{"formula": "ordered In0.75Al0.25As", "sg": "P-43m", "case": "Co_i, ordered alloy", "xc": "hybrid DFT (HSE06)", "distance from the Co atom to its nearest neighbour, As (charge +2) [Å]": 2.52, "distance from the Co atom to its nearest neighbour, As (charge +1) [Å]": 2.54}